DFT results

HISS predicts that an O dangling bond (backed by one Si) with added H near the interface of SiO2 on Si(001) (model 2) (3.8 Å from interface 2 on the amorphous SiO$_2$ side) (remark: one site in one model; its depth differs with its charge; a lower structure may be missing; the same calculation in HSE06 missed its lab check) has a binding energy relative to an isolated H atom with the Fermi level at the Si valence band maximum (positive = bound) of 5.39 eV, a BE relative to gas-phase atomic H (E$_F$ = (E$_C$ + E$_V$)/2 of Si, positive = favorable binding) of 4.69 eV and a H detachment energy to a free atom (electron chemical potential at the Si conduction band bottom, positive if bound) of 3.98 eV.
HSE06 gives Ta on Si's site in diamond cubic Si (Fd-3m) (charge -1, spin 1, about Td symmetry, nucleus: Si with 4 Si at 2.36 Å, 6.67 Å from the atom with the most spin, mean of 12 alike) (remark: the isotropic part lacks core polarization) an eigenvalue of A(²⁹Si) closest to zero of -1.19 MHz, an intermediate-magnitude principal value of the ²⁹Si hyperfine tensor of -1.24 MHz and a ²⁹Si principal hyperfine coupling constant of largest magnitude of -1.37 MHz.